Simulation summary

formula	system	functional	remark	spin-only total magnetic moment of the supercell, charge state 0 [Bohr magnetons]	shortest Si···Si separation across the vacancy, charge state 0 [Å]
C-site vacancy in the interface region of SiO₂ on a 4H-SiC(112̄0) substrate	0.7 Å inside the 4H-SiC as measured from interface 1, site with 4 bonds to Si	DFT-HSE06	one site in one model; the defect moves or rebonds away from this site	0.00	2.98